## bare (0001) β-Si₃N₄, F atom (bonded to Si of the surface; F-surface Si 1.58 Å) of reacted SF6 (split into F2S (on N) and 4 × F (on Si)), adsorbed at a surface density of 0.67 × 10¹⁴ per cm²
HSE06 ΔSCF on r2SCAN+rVV10 geometries results
remark: its lab check passed, but had no case like this; the surface is metastable, as it has a lower form; other products may be lower
F 1s BE (vs. E_vac of the adsorbate-free surface, one-point calibration to experiment): 691.14 eV